First-principles data

a Si dangling-bond site (backing atoms Si, Si, O) with incorporated fluorine in the vicinity of the interface of HfSiO₄ with (001)-oriented Si (interface 1 (HfSiO₄ on the upper Si(001) face), 0.7 Å into the Si) was studied in HSE06 (remark: one site in one model; the site was built around H, so may be tight; a lower structure may be missing; not checked against measurements), where its dissociation energy for release of a free F atom, defect charge q = 0 in both initial and final states equals 6.03 eV, its energy gained on binding a free fluorine atom when the Fermi level lies at the valence band maximum of silicon equals 5.66 eV, its F binding energy with respect to the isolated atom, Fermi energy at the centre of the Si band gap (positive if binding is favourable) equals 6.03 eV and its energy required to remove F as a free atom with E_F at the bottom of the Si conduction band equals 5.96 eV. Within HSE06+D3(BJ), a regular Sn-Al bond with added F near the interface of amorphous Al2O3 on SnO(001) (z = 0.7 Å into SnO, with z = 0 at interface 1) (remark: one site in one model; the passivant doesn't stay bonded at the defect; not checked against measurements) is found to have an E_bind(F) (relative to the isolated atom, ε_F at the VBM of SnO, positive if exothermic) of 4.22 eV, an E_bind(F) (isolated-atom reference, exothermic positive, E_F at midgap of SnO) of 4.34 eV and a F binding energy relative to the gas-phase atom (positive when bound, electron chemical potential at the SnO CBM) of 4.46 eV. Within HISS, V_O + F near the interface of a-ZrO₂ on a-Al₂O₃ (5.2 Å into the a-Al₂O₃ from interface 1) (remark: one site in one model; a nearby site is lower; a lower state of another sort isn't counted; a lower structure may be missing; not checked against measurements) is found to have a dissociation energy for release of a free F atom, defect charge q = +2 in both initial and final states of 5.39 eV, an energy required to remove the F atom to a free atom, with the Fermi level at the VBM of amorphous ZrO₂ of 6.69 eV and a binding energy of F relative to a free F atom (positive if bound), Fermi level at midgap of amorphous ZrO₂ of 6.97 eV.